Simulation summary

| Formula | Symmetry | System | Theory | Remark | Result |
|---|---|---|---|---|---|
| β-gallium oxide | - | interstitial oxygen paired with titanium replacing gallium, charge 0, spin 1/2, on the Ga site with 6 O at a mean 2.00 Å, about C1 symmetry, nucleus: Ti with 7 O at 1.92 to 2.22 Å, part of the defect, 1.93 Å from the atom with the most spin | r2SCAN on HSE06 geometries | not checked against measurements; this charge is never the stable one | e²qQ/h of ⁴⁷Ti 26.7 MHz |
| anatase titanium dioxide | I41/amd | hydrogen interstitial defect paired with yttrium replacing titanium, charge +1, spin 1/2, about Cs symmetry, nucleus: Ti with 6 O at 1.83 to 2.13 Å, 2.13 Å from the atom with the most spin | r2SCAN on HSE06 geometries | a lower, rearranged state exists | e²qQ/h of ⁴⁷Ti 29.0 MHz; net spin within the atom's Voronoi cell -0.020 electrons |